DFT results

* Ir₂RhB₂ [P2₁/m, no. 11]: DFT (r2SCAN) PDOS(EF) of rhodium 4d orbitals per eV per atom of Rh 1.07, PDOS(EF) of iridium 5d orbitals per eV per atom of Ir 0.55, PDOS(EF) of boron 2p orbitals per eV per atom of B 0.10
* AuLiCsSb [R3m, no. 160]: r2SCAN+rVV10 PDOS(EF) of gold 5d orbitals per eV per atom of Au 0.013, PDOS(EF) of antimony 5s orbitals per eV per atom of Sb 0.001, PDOS(EF) of antimony 5p orbitals per eV per atom of Sb 0.055
* ordered Rb₀.₅K₀.₅Hg₀.₅Zn₀.₅As [P3m1, no. 156]: r2SCAN+rVV10 PDOS(EF) of mercury 5d orbitals per eV per atom of Hg 0.011, PDOS(EF) of zinc 3d orbitals per eV per atom of Zn 0.00, PDOS(EF) of arsenic 4s orbitals per eV per atom of As 0.004, PDOS(EF) of arsenic 4p orbitals per eV per atom of As 0.042
* Zn₇Ni₄Mn [P-1, no. 2]: DFT (r2SCAN) PDOS(EF) of manganese 3d orbitals per eV per atom of Mn 0.60, PDOS(EF) of nickel 3d orbitals per eV per atom of Ni 0.62, PDOS(EF) of zinc 3d orbitals per eV per atom of Zn 0.012
* FePd5Se [P4/mmm]: DFT (r2SCAN) PDOS(EF) of iron 3d orbitals per eV per atom of Fe 1.02, PDOS(EF) of palladium 4d orbitals per eV per atom of Pd 0.38, PDOS(EF) of selenium 4p orbitals per eV per atom of Se 0.52
* InCa₂Si [Amm2, no. 38]: DFT (r2SCAN) PDOS(EF) of calcium 3d orbitals per eV per atom of Ca 0.20, PDOS(EF) of indium 5s orbitals per eV per atom of In 0.012, PDOS(EF) of indium 5p orbitals per eV per atom of In 0.32, PDOS(EF) of silicon 3p orbitals per eV per atom of Si 0.18
* Zn₆Cu₅Ir [Cmmm, no. 65]: DFT (r2SCAN) PDOS(EF) of iridium 5d orbitals per eV per atom of Ir 0.73, PDOS(EF) of copper 3d orbitals per eV per atom of Cu 0.097, PDOS(EF) of zinc 3d orbitals per eV per atom of Zn 0.008
* SnCuGeTe₃ [P2₁/m, no. 11]: r2SCAN+rVV10 PDOS(EF) of tellurium 5p orbitals per eV per atom of Te 0.60
* AuPd₂La₃ [R-3c, no. 167]: DFT (r2SCAN) PDOS(EF) of lanthanum 5d orbitals per eV per atom of La 1.14, PDOS(EF) of lanthanum 4f orbitals per eV per atom of La 0.14, PDOS(EF) of palladium 4d orbitals per eV per atom of Pd 0.095, PDOS(EF) of gold 5d orbitals per eV per atom of Au 0.063
* Sb₂AsP [Pm, no. 6]: r2SCAN+rVV10 PDOS(EF) of antimony 5s orbitals per eV per atom of Sb 0.019, PDOS(EF) of antimony 5p orbitals per eV per atom of Sb 0.064, PDOS(EF) of arsenic 4s orbitals per eV per atom of As 0.021, PDOS(EF) of arsenic 4p orbitals per eV per atom of As 0.079, PDOS(EF) of phosphorus 3p orbitals per eV per atom of P 0.051
* YMgPdZn [F-43m]: DFT (r2SCAN) PDOS(EF) of yttrium 4d orbitals per eV per atom of Y 1.15, PDOS(EF) of palladium 4d orbitals per eV per atom of Pd 0.19, PDOS(EF) of zinc 3d orbitals per eV per atom of Zn 0.011
* Au5In3 [Cmcm]: DFT (r2SCAN) PDOS(EF) of gold 5d orbitals per eV per atom of Au 0.067, PDOS(EF) of indium 5s orbitals per eV per atom of In 0.13, PDOS(EF) of indium 5p orbitals per eV per atom of In 0.30
* Sr3Ni2Al7 [R-3m]: DFT (r2SCAN) PDOS(EF) of strontium 4d orbitals per eV per atom of Sr 0.51, PDOS(EF) of nickel 3d orbitals per eV per atom of Ni 0.56, PDOS(EF) of aluminum 3p orbitals per eV per atom of Al 0.41
* Hf2MnPt [P4/mmm]: DFT (r2SCAN) PDOS(EF) of hafnium 5d orbitals per eV per atom of Hf 0.42, PDOS(EF) of manganese 3d orbitals per eV per atom of Mn 0.29, PDOS(EF) of platinum 5d orbitals per eV per atom of Pt 0.28
* Ga₂Pt₂ZrSr [P-3m1, no. 164]: DFT (r2SCAN) PDOS(EF) of strontium 4d orbitals per eV per atom of Sr 0.33, PDOS(EF) of zirconium 4d orbitals per eV per atom of Zr 1.02, PDOS(EF) of platinum 5d orbitals per eV per atom of Pt 0.35, PDOS(EF) of gallium 4s orbitals per eV per atom of Ga 0.016, PDOS(EF) of gallium 4p orbitals per eV per atom of Ga 0.72
* RhNbHf₂ [P4/mmm, no. 123]: DFT (r2SCAN) PDOS(EF) of hafnium 5d orbitals per eV per atom of Hf 0.76, PDOS(EF) of niobium 4d orbitals per eV per atom of Nb 1.02, PDOS(EF) of rhodium 4d orbitals per eV per atom of Rh 0.46
* CoTi₂B₂ [Cmmm, no. 65]: DFT (r2SCAN) PDOS(EF) of titanium 3d orbitals per eV per atom of Ti 0.66, PDOS(EF) of cobalt 3d orbitals per eV per atom of Co 0.38, PDOS(EF) of boron 2p orbitals per eV per atom of B 0.092
* SnAl₃In₂Sr₅ [P-6m2, no. 187]: DFT (r2SCAN) PDOS(EF) of strontium 4d orbitals per eV per atom of Sr 0.32, PDOS(EF) of indium 5s orbitals per eV per atom of In 0.025, PDOS(EF) of indium 5p orbitals per eV per atom of In 0.46, PDOS(EF) of aluminum 3p orbitals per eV per atom of Al 0.28, PDOS(EF) of tin 5s orbitals per eV per atom of Sn 0.012, PDOS(EF) of tin 5p orbitals per eV per atom of Sn 0.47
* GaSr₅Ge₂ [I4/mcm, no. 140]: DFT (r2SCAN) PDOS(EF) of strontium 4d orbitals per eV per atom of Sr 0.21, PDOS(EF) of gallium 4s orbitals per eV per atom of Ga 0.003, PDOS(EF) of gallium 4p orbitals per eV per atom of Ga 0.71, PDOS(EF) of germanium 4s orbitals per eV per atom of Ge 0.002, PDOS(EF) of germanium 4p orbitals per eV per atom of Ge 0.44
* Pd₂NiVAs₂ [Pmc2₁, no. 26]: DFT (r2SCAN) PDOS(EF) of vanadium 3d orbitals per eV per atom of V 0.87, PDOS(EF) of nickel 3d orbitals per eV per atom of Ni 0.36, PDOS(EF) of palladium 4d orbitals per eV per atom of Pd 0.21, PDOS(EF) of arsenic 4s orbitals per eV per atom of As 0.033, PDOS(EF) of arsenic 4p orbitals per eV per atom of As 0.22
* U₂MnK₂Te₆ [C2/m, no. 12]: r2SCAN+rVV10 PDOS(EF) of manganese 3d orbitals per eV per atom of Mn 0.013, PDOS(EF) of uranium 6d orbitals per eV per atom of U 0.059, PDOS(EF) of uranium 5f orbitals per eV per atom of U 0.71, PDOS(EF) of tellurium 5s orbitals per eV per atom of Te 0.003, PDOS(EF) of tellurium 5p orbitals per eV per atom of Te 0.053
* Rh₃La₂GeSi₄ [P-4m2, no. 115]: DFT (r2SCAN) PDOS(EF) of lanthanum 5d orbitals per eV per atom of La 0.61, PDOS(EF) of lanthanum 4f orbitals per eV per atom of La 0.068, PDOS(EF) of rhodium 4d orbitals per eV per atom of Rh 0.36, PDOS(EF) of germanium 4s orbitals per eV per atom of Ge 0.093, PDOS(EF) of germanium 4p orbitals per eV per atom of Ge 0.19, PDOS(EF) of silicon 3p orbitals per eV per atom of Si 0.32
* AlV₂C [R3m, no. 160]: DFT (r2SCAN) PDOS(EF) of vanadium 3d orbitals per eV per atom of V 1.08, PDOS(EF) of aluminum 3p orbitals per eV per atom of Al 0.094, PDOS(EF) of carbon 2p orbitals per eV per atom of C 0.043
* Ga₂PtMgBa [Imm2, no. 44]: DFT (r2SCAN) PDOS(EF) of barium 5d orbitals per eV per atom of Ba 0.47, PDOS(EF) of platinum 5d orbitals per eV per atom of Pt 0.25, PDOS(EF) of gallium 4s orbitals per eV per atom of Ga 0.052, PDOS(EF) of gallium 4p orbitals per eV per atom of Ga 0.49